First-principles data

## Ni4PdAlAs in P4/mmm
r2SCAN results
volume: 12.5 Å³/atom

## Bi2Ge3Te6 in R-3m
GW (G0W0 from r2SCAN) results
computed least direct gap: 0.92 eV
quasiparticle weight at valence top: 0.76
quasiparticle weight at conduction bottom: 0.77
experimental value: band gap = 0.24 eV (0 K)

## BiCu2Se3 in Cc
r2SCAN+rVV10 results
electrons per atom (filled shells, Bi 6s): 1.9
band centre from the Fermi level (filled shells, Bi 6s): -10.86 eV
electrons per atom (filled shells, Bi 6p): 2.4
electrons per atom (filled shells, Cu 3d): 9.7
band centre from the Fermi level (filled shells, Cu 3d): -2.38 eV
electrons per atom (filled shells, Se 4p): 4.7

## CoRh5Zn4 in P4/mmm
r2SCAN results
nearest neighbours (Co–Rh): 2.55 Å
nearest neighbours (Rh–Zn): 2.57 Å